DFT results

When K3Ca(CO3)(PO4) (#11) is calculated with r2SCAN + spin-orbit coupling, the valence-band spin-splitting energy is 0.00 meV, the linear-in-k valence-band spin-splitting parameter is 0.00 eV Å, the CB spin splitting is 0.00 meV and the spin-splitting parameter α of the conduction band is 0.00 eV Å.
We ran r2SCAN + spin-orbit coupling on Tl6PoO6 (#148) and found that its valence-band spin-splitting energy is 0.00 meV, its linear-in-k valence-band spin-splitting parameter is 0.00 eV Å, its CB spin splitting is 0.00 meV and its spin-splitting parameter α of the conduction band is 0.00 eV Å.
When C24H34N4O6 (#2) is calculated with r2SCAN + spin-orbit coupling, the valence-band spin-splitting energy is 0.00 meV, the linear-in-k valence-band spin-splitting parameter is 0.00 eV Å, the CB spin splitting is 0.00 meV and the spin-splitting parameter α of the conduction band is 0.00 eV Å.
When Fr2NbOF5 (I4mm) is calculated with r2SCAN + spin-orbit coupling, the valence-band spin-splitting energy is 2 meV, the linear-in-k valence-band spin-splitting parameter is 0.07 eV Å and the CB spin splitting is 0.00 meV.
We ran r2SCAN + spin-orbit coupling on RbCuCl2 (R-3m) and found that its valence-band spin-splitting energy is 0.00 meV, its linear-in-k valence-band spin-splitting parameter is 0.00 eV Å, its CB spin splitting is 0.00 meV and its spin-splitting parameter α of the conduction band is 0.00 eV Å.
We ran r2SCAN + spin-orbit coupling on CsAt2 (I4/mmm) and found that its valence-band spin-splitting energy is 0.00 meV, its linear-in-k valence-band spin-splitting parameter is 0.00 eV Å, its CB spin splitting is 0.00 meV and its spin-splitting parameter α of the conduction band is 0.00 eV Å.
When skutterudite Sn3Ir2S3 is calculated with r2SCAN + spin-orbit coupling, the valence-band spin-splitting energy is 0.00 meV, the linear-in-k valence-band spin-splitting parameter is 0.00 eV Å, the CB spin splitting is 0.00 meV and the spin-splitting parameter α of the conduction band is 0.00 eV Å.
We ran r2SCAN + spin-orbit coupling on K4Mg3H10 (#139) and found that its valence-band spin-splitting energy is 0.00 meV, its linear-in-k valence-band spin-splitting parameter is 0.00 eV Å, its CB spin splitting is 0.00 meV and its spin-splitting parameter α of the conduction band is 0.00 eV Å.
We ran r2SCAN + spin-orbit coupling on Rb2Na2CeSe4 (#12) and found that its valence-band spin-splitting energy is 0.00 meV, its linear-in-k valence-band spin-splitting parameter is 0.00 eV Å, its CB spin splitting is 0.00 meV and its spin-splitting parameter α of the conduction band is 0.00 eV Å.
When NaCeO(AsO4) (#15) is calculated with r2SCAN + spin-orbit coupling, the valence-band spin-splitting energy is 0.00 meV, the linear-in-k valence-band spin-splitting parameter is 0.00 eV Å, the CB spin splitting is 0.00 meV and the spin-splitting parameter α of the conduction band is 0.00 eV Å.
When HgGaSCl (P3m1) is calculated with r2SCAN + spin-orbit coupling, the valence-band spin-splitting energy is 4 meV and the CB spin splitting is 0.00 meV.
We ran r2SCAN + spin-orbit coupling on Mg2PSe (Cm) and found that its valence-band spin-splitting energy is 0.00 meV and its CB spin splitting is 0.00 meV.